{"formula": "Ti2AlN", "sg": "P63/mmc, #194", "case": "vacancy-assisted vanadium migration, Al-site substitutional–vacancy pair, vacancy also on the Al site", "xc": "DFT-r2SCAN", "magnetic moment of V (at the transition state) [μB]": 1.99, "relaxation volume (at the transition state) [Å³]": 2.3, "shortest V-Ti distance (at the transition state) [Å]": 2.80, "shortest V-Al distance (at the transition state) [Å]": 2.89}